When a (100)-oriented surface of tetragonal AgInGeO$_4$ (#82) (5.4 Å thin film) is calculated with PBEsol, the computed smallest direct gap is 1.071 eV.

We ran r2SCAN on gold-site platinum (Pt$_{\mathrm{Au}}$) in tetragonal Pd$_5$Au$_2$Cu (#139) (25% Pt doping) and found that its lattice constant a is 5.505 Å, its lattice constant c is 7.936 Å, its mean distance from the doped site to its 12 nearest neighbours is 2.756 Å and its change in volume per atom is -1.043 %.

When a (110)-oriented surface of tetragonal Nb$_3$Ag$_2$ (#139) (7.1 Å thin film) is calculated with PET-MAD-S 1.6 (machine-learned potential), the surface energy is 1.80 J/m².

When a (100)-oriented surface of orthorhombic NbRhNi (#38) (13.5 Å thin film) is calculated with r2SCAN, the mean distance to the nearest neighbour is 2.576 Å, the distance between the film's outermost nuclei is 11.62 Å and the shortest distance between two atoms is 2.521 Å.

We ran HSE06 on monoclinic ZrCu$_5$Al$_7$ (#5) and found that its density of states within about 0.4 eV of the Fermi level is 0.203 states/eV per atom.

We ran r2SCAN+rVV10 on Al substituting for Fe in FeB4O7 (Cmcm) (1 in 4) and found that its net spin moment of the cell is 11 μB.

We ran r2SCAN on the (11-20) surface of Fe2CoNi (R3m) (6.2 Å film) (remark: doubtful: the cells may differ in a second way, such as a distortion that only some of them made, so their differences needn't come from the stated change) and found that its density of states within about 0.2 eV of the Fermi level is 0.666 states/eV per atom and its spin polarisation near the Fermi level is -62.10 %.

When a neutral gallium-on-yttrium antisite (Ga$_{\mathrm{Y}}$) (next to 4 Cu, 1 Ga and 3 Zn) in rhombohedral Y$_4$Cu$_2$ZnGa (#166) (supercell size: 32 atoms, reference: pure elements) is calculated with PET-OMat-S (machine-learned potential), the formation energy is 0.54 eV.

When a neutral magnesium-on-strontium antisite (Mg$_{\mathrm{Sr}}$) in monoclinic SrCaMgPSb (#9) (supercell of 30 atoms) is calculated with MS2, the computed widest gap near the Fermi level is 1.136 eV and the computed gap between filled and empty levels is 1.136 eV.

When monoclinic Cu$_4$C$_4$N$_4$SeS$_3$ (#8) is calculated with PBEsol, the formation energy is 0.20 eV per atom.

When NaLiPo2Se2S2 (F222) is calculated with TM, the density of states within about 0.4 eV of the Fermi level is 0.227 states/eV per atom.

When molybdenum-site hafnium (Hf$_{\mathrm{Mo}}$) in tetragonal Ti$_2$Mo$_2$Rh (#139) (1 out of 10) is calculated with PBEsol, the substitution energy is 0.66 eV.

We ran LDA on a (101)-oriented surface of tetragonal Mg$_5$Zn$_4$Al$_4$ (#87) (7.6 Å thin film) (remark: doubtful: it includes the strain energy of another functional's geometry) and found that its surface energy is 0.96 J/m².

We ran PBEsol on the (100) ErRu2Si2 surface (#139) (film thickness 6.2 Å) (remark: doubtful) and found that its density of states within about 0.2 eV of the Fermi level is 1.704 states/eV per atom.

We ran r2SCAN on Pt substituting for Pd (site 1 of 5) in NbPd14Ag (P4/mmm) (1 in 28) and found that its density of states within about 0.4 eV of the Fermi level is 1.009 states/eV per atom.

When a two-dimensional structure of nickel diselenide is calculated with MS1, the electron affinity is 4.74 eV.